According to GGA-PBEsol, the (110) surface of Heusler FeCo2In [Fm-3m] (4.2 Å film) has a vacuum work function of 4.6 eV.
According to GGA-PBE, the (010) surface of Ti2NbN3 [Immm] (4.3 Å film) has a vacuum work function of 2.8 eV.
At the GGA-PBEsol level, the (112̄0) face of CSZr₂ MAX phase (t_film = 6.8 Å) shows a vacuum work function of 3.4 eV.
At the r²SCAN level, the (112̄0) face of NiPt [P6̄m2] (t_film = 6.7 Å) shows a vacuum work function of 4.8 eV.
At the GGA-PBEsol level, the (112̄0) face of Pb₂SSe [R3̄m] (t_film = 6.4 Å) (remark: doubtful: the cell's symmetry or starting geometry may have kept it from a lower structure) shows a vacuum work function of 4.4 eV.
At the GGA-PBEsol level, the (101) surface of AlCu [P4/mmm] (10.7 Å film) shows a vacuum work function of 4.5 eV.
At the GGA-PBE level, the (110) surface of YNbPd [I4mm] (4.6 Å film) shows a vacuum work function of 2.4 eV.
At the r²SCAN level, the (100) surface of ZrPtSi2 [Pmn21] (8.1 Å film) shows a vacuum work function of 4.2 eV.